Crystal  Symmetry  System  Functional  Remark  Result
CdO3Zn2(100) surface  Cmc2_1, #36  slab thickness = 10.2 Å  r2SCAN+D4  -  calculated direct band gap 1.260 eV
WMo3Se3S3Te2  Pm  neutral Se vacancy (site 3 of 3), 24-atom cell, from the pure elements  PBE+D3(BJ)  -  formation enthalpy 3.2 eV
HTaV(010) surface  Cm, #8  slab thickness = 6.4 Å  DFT (PBEsol)  -  specific surface energy 2.9 J/m²
IrPd3(010) surface  P2_1/m, #11  slab thickness = 7.7 Å  DFT (PBEsol)  -  density of states N(E) averaged over approximately EF ± 0.2 eV 1.648 states/eV per atom
K2MnF4  I4/mmm  -  rSCAN  -  net magnetization 0.7 μ_B/atom
CsRbO6Cl2  R3m  -  HSE06@PBE  -  calculated widest band gap in the vicinity of the Fermi level 6.972 eV; calculated energy gap between occupied and unoccupied states 6.972 eV
C15 Cr2Nb  Fd-3m, #227  Nb_Cr^{0}, supercell of 24 atoms  DFT (PBE)  doubtful: the average over energy may be far from the value at the Fermi level itself, and can even change the other way  density of states N(E) averaged over approximately EF ± 0.4 eV 1.016 states/eV per atom
MoSeTe  R3m, #160  ultrathin sheet, number of layers: 3  PBE+D3(BJ)  doubtful  electron affinity (EA) 5.4 eV
CSi3(11-20) surface  R3m, #160  slab thickness = 8.5 Å  DFT (PBE)  -  WF 4.7 eV
ordered In0.5Al0.5N(110) surface  I-42d, #122  slab thickness = 10.0 Å  rev-vdW-DF2  doubtful: it includes the strain energy of another functional's geometry  specific surface energy 2.0 J/m²
TaW(100) surface  Cmmm, #65  slab thickness = 12.8 Å  DFT (PBE)  doubtful: it includes the strain energy of another functional's geometry  specific surface energy 3.4 J/m²
NbSe4W  Cm, #8  ultrathin sheet, number of layers: 2  optB88-vdW  -  density of states N(E) averaged over approximately EF ± 0.2 eV 0.562 states/eV per atom
N2Na3O6P  Imm2, #44  -  PBE+D3(BJ)  -  mixing enthalpy with respect to Imm2 NaNO2 and Imm2 NaPO2 10.04 meV/atom
cristobalite-type boron arsenate  -  V_O^{0}, supercell of 30 atoms  HSE06@PBE  -  calculated widest band gap in the vicinity of the Fermi level 4.615 eV; calculated energy gap between occupied and unoccupied states 4.615 eV
SrCa3Pb2Ti2O12  P-4  -  MACE-MPA-0 (machine-learned potential)  -  atomic volume 13 Å³ per atom
C6Nb2TaW5  Pm, #6  -  DFT (PBEsol)  -  mass per unit volume 14.08 g/cm3; ⟨dNN⟩ 2.147 Å; a 5.250 Å; lattice parameter b 3.033 Å; unit-cell edge length c 10.21 Å; conventional unit cell angle β 99.83 deg